Calculated properties

PtTl2F6 (P-3m1), +1.5% uniaxial strain along [1-100] / PET-OMat-S (machine-learned potential) / strain-induced change in total energy: 0.220 meV/atom / uniaxial normal stress (compression negative): 0.279 GPa
CdZn₆Se₇ (#160), +1.5% (0001) biaxial strain / PET-OMat-S (machine-learned potential) / strain-induced change in total energy: 3.604 meV/atom / mean in-plane normal stress in the tension-positive convention: 1.536 GPa
AuAgS4 (P2/c), +3% biaxial strain in the (001) plane, other dimensions held / r²SCAN (remark: doubtful: two programs disagree under PBEsol) / strain-induced change in total energy: 9.830 meV/atom
Fe2Pd3Pt2Ni (Amm2), -4.5% uniaxial strain along [010], other dimensions held / GGA-PBEsol (remark: doubtful) / strain-induced change in total energy: 38.43 meV/atom
RbSc₅Te₈ (#12), -2% [100] uniaxial strain / r²SCAN / strain-induced change in total energy: 1.976 meV/atom / uniaxial normal stress (compression negative): -0.951 GPa
Sc₃Cd₂In (#123), under biaxial strain of +2.4% in the (100) plane, other dimensions fixed / PET-OMat-S (machine-learned potential) / strain-induced change in total energy: 10.57 meV/atom / mean in-plane normal stress in the tension-positive convention: 2.987 GPa
In₂Ga₃Al₃As₈ (#156), -2.4% (101̄0) biaxial strain / PET-OMat-S (machine-learned potential) / strain-induced change in total energy: 11.23 meV/atom / mean in-plane normal stress in the tension-positive convention: -3.032 GPa
PdNi₃B₂ (#42), +2% [100] uniaxial strain / MACE-MPA-0 (machine-learned potential) / strain-induced change in total energy: 2.883 meV/atom / uniaxial normal stress (compression negative): 4.816 GPa
1T-platinum disulfide (#164), +2.25% [11̄00]/[0001] shear strain / r²SCAN+D3(BJ) / strain-induced change in total energy: 0.736 meV/atom / shear stress τ: 0.552 GPa
Ta₂W₄Mo (#166), uniaxially strained by +2.4% along [0001], zero transverse strain / EAM (force field) / strain-induced change in total energy: 11.69 meV/atom / uniaxial normal stress (compression negative): 9.288 GPa
PbBi₂Te₂Se₂ (#10), +3% [100] uniaxial strain / rev-vdW-DF2 / strain-induced change in total energy: 4.034 meV/atom / uniaxial normal stress (compression negative): 1.368 GPa
Pb₃SnTe₄ (#12), under biaxial strain of +1% in the (001) plane, other dimensions fixed / CHGNet 0.3.0 (machine-learned potential) / strain-induced change in total energy: 1.564 meV/atom / mean in-plane normal stress in the tension-positive convention: 0.696 GPa